Simulation summary

When Na5LiCl3Br3 (P1, No. 1) is calculated with WC (remark: doubtful), the harmonic mean of the directional hole effective masses is 2.453 m_0.
When ScNaTe2 (R3m, No. 160) is calculated with HSE, the calculated density is 4.182 g/cm³, the mean nearest-neighbor separation is 2.953 Å, the unit-cell parameter a is 4.243 Å, the c-axis lattice parameter is 24.68 Å and the average of the 5 shortest interatomic distances from the Na site is 3.209 Å.
We ran r2SCAN+rVV10 on ZrRh2 (P63/mmc, No. 194) (cell parameters taken from NbRh2) and found that its average DOS within approximately ±0.2 eV of the Fermi level is 0.470 states/eV per atom.
We ran r2SCAN+D3(BJ) on Ca3SbBr2Cl (P4/mmm, No. 123) and found that its ε(0) is 14.
When Ba2CaPbTe4 (P2/m, No. 10) is calculated with LDA, the average volume per atom is 36 Å³ per atom.
We ran GGA-PBEsol on SrN3I (P21/m, No. 11) and found that its compression modulus is 35 GPa.
When SrNi2Zn3 (P6/mmm, No. 191) is calculated with BLYP, the average volume per atom is 18 Å³ per atom.
We ran r²SCAN on CaZnGe (F-43m, No. 216) and found that its heat of formation is -0.4 eV atom⁻¹.
When BaMgRh2N2 (P4/mmm, No. 123) is calculated with HSE (remark: without LO-TO splitting), the highest phonon wavenumber at q = 0 (without LO–TO splitting) is 864 cm-1.
When KRb3SeSO6 (P3m1, No. 156) is calculated with GGA-PBEsol, the ε(0) is 7.
We ran PBEsol+DMFT on V2ZnN (P63/mmc, No. 194) (cell parameters taken from Ti2ZnN) and found that its calculated E_g is 0.0 eV.
When silver copper sulfide (AgCuS) (P63/mmc, No. 194) is calculated with HSE (remark: without LO-TO splitting), the highest phonon wavenumber at q = 0 (without LO–TO splitting) is 225 cm-1.
We ran LDA on Lu2Mg (P63/mmc) (on the lattice of Lu2In) and found that its average DOS within approximately ±0.2 eV of the Fermi level is 1.237 states/eV per atom.
We ran r2SCAN+rVV10 on GaSb3STe5 (R3m, No. 160) (at p = 4 GPa) (remark: without LO-TO splitting) and found that its highest phonon wavenumber at q = 0 (without LO–TO splitting) is 228 cm-1.
We ran EAM (force field) on MoPd8 (I4/mmm, No. 139) and found that its average volume per atom is 15 Å³ per atom.
When InGaSe3 (Cc, No. 9) is calculated with GGA-PBEsol, the average volume per atom is 26 Å³ per atom.